First-principles data

gas-phase dissociation HfCp → Hf + Cp by ωB97M-V//ωB97X-D3(BJ) (remark: not checked against measurements; an atom's spin-orbit lowering may be too small) -> D_0 4.20 eV
Al on N's site in a stack of monoclinic HfO2(001) between TiN(111) electrodes, in the electrode's outer plane at interface 1, at a site bonded to 6 Ti, 6.3×10¹³ per cm² by r2SCAN meta-GGA (remark: one site in one model; the defect moves or rebonds away from this site; only its sign was checked against measurements) -> shift in electron barrier height (positive if the EWF increases) 0.04 eV
amorphous InGaZnO4, In atom (neighbours O at 2.09, 2.17, 2.17, 2.23 and 2.53 Å; H at 1.86 Å; nearest metal Zn at 3.01 Å; 1.86 Å from the defect) at an O vacancy holding one H (charge +1; as H on metal; the missing O was bonded to 2 In and 1 Zn; nearest metals In at 2.1 Å, In at 2.1 Å, Zn at 2.3 Å, Ga at 2.9 Å and Zn at 3.1 Å) by HSE06 on r²SCAN geometries (remark: such values missed their lab check, which had only other elements; a learned potential made the glass; the structure isn't a minimum in HSE06) -> quadrupole coupling constant C_Q of ¹¹⁵In 211 MHz, quadrupolar asymmetry 0.80
the gas-phase reaction TiMe4 + H2S → TiMe3(SH) + CH4 by PBE0-D3(BJ) (remark: not checked against measurements) -> ΔH_rxn at 298 K -135.8 kJ/mol, ΔS of reaction at T = 298 K and p = 1 bar 19 J/(mol K)
the reaction CH3N(CH)CH3* → CH3N(C)CH3* + H* on Co(0001) by harmonic transition-state theory on r²SCAN+rVV10//rev-vdW-DF2 (remark: the same calculation in rev-vdW-DF2 missed its lab check on barriers) -> log10 of the reverse rate constant in s⁻¹ at 300 °C, per site at unit coverages 6.5
reaction Ru(EtCp)(dmpd)* → Ru(dmpd)* + (EtCp)* on Ru(0001) precovered with 1.3 (EtCp) per nm², 1.59 nm² cell, dmpd: 2,4-dimethylpentadienyl by harmonic transition-state theory on rev-vdW-DF2 (remark: this method missed its lab check on clean surfaces' barriers; DFT didn't follow the whole path; the saddle is mainly another motion than the bond's breaking; may be too fast, as any rise to the separated fragments isn't counted) -> log10 k_fwd (s⁻¹) at 200 °C 1.5, log10 k_fwd (s⁻¹) at 300 °C 3.5, log10 k_fwd (s⁻¹) at 400 °C 4.9
dissociation of an isolated CBr2 molecule into CBr and Br⁻ upon capture of a free electron by B2GP-PLYP-D3(BJ)//ωB97X-D3(BJ) (remark: not checked against measurements) -> 0 K thermochemical threshold energy -0.61 eV
surface decomposition of MoOI3* to MoI3* + O* on the Si termination of tetragonal-phase MoSi2(112) by harmonic transition-state theory on r²SCAN+rVV10//rev-vdW-DF2 (remark: the same calculation in rev-vdW-DF2 missed its lab check on barriers; the saddle has no imaginary mode on a rigid slab; further bonds break past the saddle) -> log10 k_fwd (s⁻¹) at 200 °C 10.7, log10 k_fwd (s⁻¹) at 300 °C 11.0, log10 k_fwd (s⁻¹) at 400 °C 11.2, log10 of the reverse rate constant in s⁻¹ at 300 °C, per site at unit coverages 4.2
TiN(111), with a full layer of O in the places of the next N, and H on one O in three, carrying the product of Mo(CO)6 → Mo(CO)5* + CO, H2 adsorbed, 0.93 nm² cell by transition-state theory on rev-vdW-DF2//r²SCAN+rVV10 (remark: not checked against measurements; the precursor's own reaction is doubtful) -> decadic logarithm of the molecular desorption rate constant in s⁻¹ at 350 °C 13.1, decadic logarithm of the molecular desorption rate constant in s⁻¹ at 450 °C 13.1
dissociation of an isolated TiF2(OH) molecule into TiF(OH) and F⁻ upon capture of a free electron by ωB97M-V//ωB97X-D3(BJ) (remark: not checked against measurements) -> 0 K thermochemical threshold energy 2.99 eV
bixbyite In2O3 (space group Ia-3), Cr on In's site, charge +1, spin 1, on the In site with 6 O at a mean 2.19 Å, about C2 symmetry, nucleus: In with 6 O at 2.13 to 2.26 Å, 3.33 Å from the atom with the most spin, mean of 2 alike by HSE06 hybrid DFT -> Voronoi spin population of the atom 0.005 electrons, l = 0 projected spin population in the atom's PAW sphere 0.003 electrons, PAW-sphere p spin population of the atom 0.003 electrons
Ru at the Σ13 (431)[-111] symmetric tilt grain boundary in fcc Cu, one solute per 0.98 nm² of boundary area by DFT (PBEsol) (remark: the same calculation in r2SCAN missed its lab check) -> E_seg at the most favorable segregation site, relative to a substitutional site in bulk Cu (negative if bound) -0.12 eV
the reaction Al(N(CH3)2)(C2H5)2* → Al(N(CH3)2)(C2H5)* + C2H5* on Al/Sc-terminated Al3Sc(111) by rev-vdW-DF2 (remark: this method puts whole depositions too far uphill) -> surface reaction energy ΔE, each adsorbate in its own cell -0.15 eV
HfO2:(Sc,F) in the polar Pca2₁ phase, 6.25% cation-site Sc and 3.12% anion-site F, unstressed, one Hf30Sc2O62F2 SQS, uniform polarization inversion, SA-type oxygen displacement across the cation planes, Pbcm structure on the path by r2SCAN meta-GGA (remark: not checked against measurements) -> energy barrier to polarisation reversal, ΔEb 170.4 meV per formula unit, energy of the switched state relative to the initial state, with the dopant sites unchanged 0.0 meV per formula unit, ½ΔP on switching, c-axis component 67.5 μC/cm2
gas-phase oxidative addition IrCp(CO) + HCl → IrHCpCl(CO) by CCSD(T)//ωB97X-D3(BJ) (remark: the same calculation in ωB97M-V missed its lab check on transition metals' reaction enthalpies; strong spin-orbit coupling is left out) -> ΔrH(298 K) -243.2 kJ/mol
isolated neutral Rb–Hf diatomic system, lowest electronic state obtained, classical binary collision, repulsive part of the potential only, energy in the centre-of-mass frame by scalar-relativistic MP2 (remark: not checked against measurements) -> MTCS at 100 eV 5.12 Å², MTCS at 300 eV 3.21 Å², MTCS at 1000 eV 1.79 Å², MTCS at 3000 eV 0.995 Å²
clean Mo(110) surface, reaction Ru(tmm)(CO)3 → Ru(tmm)(CO)2* + CO* (Ru(tmm)(CO)3 = tricarbonyl(trimethylenemethane)ruthenium) at a full inhibitor layer of trimethoxy(propyl)silane (bound by Si(nPr)(OMe)3 → SiC5H13O2* + CH2O* + ½ H2; 2.0 per nm²), less one molecule per cell,, surface cell area 1.54 nm² by optB88-vdW//r²SCAN+rVV10 (remark: not checked against measurements; the inhibitors move aside, over an unknown barrier) -> ΔE‡ relative to the separated reactants -4.08 eV, barrier height measured from the adsorbed state 0.61 eV, change in transition-state energy due to the inhibitor (inhibited − uninhibited, most favorable site on each) 0.42 eV, E(adsorbed products) − E(separated reactants) -4.08 eV
bare W(110), reaction BH3 → BH2* + H* (dissociative adsorption), 1.13 nm² cell by transition-state theory on r²SCAN+rVV10 (remark: this method missed its lab check on barriers) -> lg(k/s⁻¹), adsorbed state → TS, at 100 °C 9.8, lg(k/s⁻¹), adsorbed state → TS, at 200 °C 10.7, lg(k/s⁻¹), adsorbed state → TS, at 300 °C 11.2, lg(k/s⁻¹), adsorbed state → TS, at 400 °C 11.6
zinc blende AlP (space group F-43m, No. 216), As(Al), defect conc. 1E20/cm³, charge 0 by PBEsol (partly with r²SCAN force constants) + T-matrix and Boltzmann transport (remark: the same calculation in r2SCAN missed its lab check; from a small supercell, whose images affect the defect strongly) -> avg. phonon-defect scattering rate (ΔIFC only, f = 1 THz) 1.1 ns⁻¹, avg. phonon-defect scattering rate (ΔIFC only, f = 1.5 THz) 7.3 ns⁻¹, avg. phonon-defect scattering rate (ΔIFC only, f = 2 THz) 40 ns⁻¹, avg. phonon-defect scattering rate (ΔIFC only, f = 3 THz) 180 ns⁻¹, avg. phonon-defect scattering rate (ΔIFC only, f = 4 THz) 66 ns⁻¹, avg. phonon-defect scattering rate (ΔIFC only, f = 6 THz) 38 ns⁻¹
N2_i molecule in a-In-Ga-Zn-O at an In:Ga:Zn atomic ratio of 1:4:1, site beside a cavity, molecular N2 when q = 0, no metal–N bond at either end, n-type limit with EF at the CBM, vs. N2 gas by r2SCAN meta-GGA (remark: a learned potential made the glass; not checked against measurements; without dispersion; one site in one model) -> E^f (q = 0) 0.42 eV
gas-phase reaction AlH3(NMe3) → AlH(NMe3) + H2 by transition-state theory on ωB97M(2)//PBE0-D3(BJ) (remark: not checked against measurements) -> log10 of the HPL rate constant k∞ in s⁻¹ at 200 °C -17.4, log10 of the HPL rate constant k∞ in s⁻¹ at 300 °C -11.9, log10 of the HPL rate constant k∞ in s⁻¹ at 400 °C -8.0
amorphous SiO2 with 4.1 OH per nm², reaction O-H* + SiMe2(nOct)(NMe2) → O-SiMe2(nOct)* + HNMe2 (SiMe2(nOct)(NMe2) = (dimethylamino)dimethyl(octyl)silane), 2.90 nm² cell, gas at 10 Pa by transition-state theory on r²SCAN+rVV10 (remark: this method missed its lab check on sticking probabilities; a lower path may exist; no saddle was found; one patch of a glass that a learned potential made; the slab has a lower form) -> log10 of the probability of reaction per gas-surface collision at 250 °C -3.3
aqueous cleavage of the Si-O bond of Si(OH)2-O in the ring Si(OH)2O(Si(OH)2O) (a cluster model of strained SiO2) by HF with H3O⁺, extra explicit H2O: 3, etchant: 1 mol/L, preassociated, mechanism: associative, path: alternative to lowest found by r²SCAN-D4/SMD//B3LYP-D4 (remark: this method missed its lab check) -> ΔG‡ at 25 °C (maximum rise in G from the reactants or any prior minimum) 31.7 kJ/mol
orthorhombic Pca2_1 HfO2 with La and Ge on 12.5% and 6.25% of the cation sites and compensating V_O on 3.12% of the O sites, fully relaxed, one Hf26La4Ge2O62 special quasirandom structure (SQS), single-domain, x_1 along the long axis and x_3 along P, with P referenced to fluorite by DFT (PBEsol) (remark: not checked against measurements; the polar phase is strongly distorted) -> piezoelectric tensor component e33 -0.98 C m⁻², piezoelectric tensor component e31 -1.31 C m⁻², piezoelectric tensor component e32 -0.48 C m⁻², piezoelectric tensor component e15 -0.12 C m⁻², piezoelectric tensor component e24 0.75 C m⁻²
a-SiC:H with 42 at.% H (modeled as Si40C44H60), one Xe atom, most favorable site in one cell, center to nearest glass atom 2.51 Å before insertion, shortest contact after insertion 2.63 Å for Xe–H by PBE0-D3(BJ) on r²SCAN+rVV10 geometries (remark: not checked against measurements; the glass is a bond-switching model) -> gas insertion energy E_ins (w.r.t. the free gas, negative for binding) -0.04 eV
the reaction Ir(cyclo[CH2CHCHCHCHCH])(MeCp)* → Ir(MeCp)* + cyclo[CH2CHCHCHCHCH]* on Ir(111) by harmonic transition-state theory on optB88-vdW//rev-vdW-DF2 (remark: the same calculation in rev-vdW-DF2 missed its lab check on barriers; the barrier may be far too high, as the path may not begin at the reactant's lowest pose) -> log10 k_fwd (s⁻¹) at 200 °C 6.8, log10 k_fwd (s⁻¹) at 300 °C 8.0, log10 k_fwd (s⁻¹) at 400 °C 8.9, log10 of the reverse rate constant in s⁻¹ at 300 °C, per site at unit coverages -0.9
gas-phase reaction CH2Br2 → CH2Br + Br by a collision-limit estimate on ωB97M-V//PBE0-D3(BJ) (remark: not checked against measurements) -> log10 of an upper bound on the high-pressure rate constant in s⁻¹ at 200 °C -11.9, log10 of an upper bound on the high-pressure rate constant in s⁻¹ at 300 °C -6.8, log10 of an upper bound on the high-pressure rate constant in s⁻¹ at 400 °C -3.3
antipolar orthorhombic (Pbca) ZrO2 with In on 6.25% of the cation sites and Nb on 6.25% of the cation sites, stress-free, one quasi-random Zr28In2Nb2O64 cell by HSE06 on r²SCAN+rVV10 geometries (remark: not checked against measurements) -> theoretical band gap (counting any defect levels) 4.74 eV
Ge(100)-(2×1), with one OH and one H on each dimer, and every OH on the same side of the row, band of the Ge-O stretch of OH bonded to Ge and Hf (one mode per cell) at the reacting site after the step O-H* + HfCl4 → O-HfCl3* + HCl, 1.3 nm² cell by DFT (PBEsol) (remark: not checked against measurements; the product may have lower forms) -> IR intensity per cell with the field normal to the surface 9.8 km/mol
non-crystalline In-Zn oxide of metal composition In:Zn = 1:2, O atom (bonded to 1 In and 3 Zn at 1.94 to 2.12 Å) (the highest in coupling of 3 such), melt-quench model no. 1, without defects by LAK on r²SCAN geometries (remark: such values missed their lab check; a learned potential made the glass) -> nuclear quadrupole coupling constant C_Q of ¹⁷O 1.64 MHz
a-Si3N4 with 4.3 NH2/nm² and 4.3 NH/nm², reaction Ru(dmbd)(CO)3 → Ru(dmbd)(CO)2* + CO (Ru(dmbd)(CO)3 = tricarbonyl(2,3-dimethylbutadiene)ruthenium) at a full inhibitor layer of acetylacetone (enol) (bound by Hacac + NH2* → C5H7O2* + NH3; 3.4 per nm²), less one molecule per cell,, surface cell area 1.16 nm² by rev-vdW-DF2//r²SCAN+rVV10 (remark: not checked against measurements; a higher saddle may lie on the way; a spectator ligand has slipped on or left its metal; from a constrained structure, not a true saddle; its edge-sharing tetrahedra may be unusually reactive; one patch of a glass that a learned potential made; the constraint may raise the top; the slab has a lower form; the true top may be higher) -> ΔE‡ relative to the separated reactants 3.17 eV, barrier height measured from the adsorbed state 3.88 eV, change in transition-state energy due to the inhibitor (inhibited − uninhibited, most favorable site on each) 2.13 eV
freestanding (110)-oriented HfO2 thin film 8 cation layers thick, cut from the ferroelectric orthorhombic Pca2_1 phase, bulk polarization along c, pristine surfaces by one-shot HSE06 on r²SCAN+rVV10 orbitals and geometries (remark: not checked against measurements; the k-mesh can miss a band edge) -> ionisation energy (mean of both faces) 6.61 eV, electron affinity referenced to the mean vacuum level of the two surfaces 1.38 eV, theoretical band gap (counting any surface states) 5.22 eV